Q: What does MACE-MPA-0 (machine-learned potential) give for PtRhCu6 (space group P-6m2, No. 187)?
A: The bulk modulus is 153 GPa.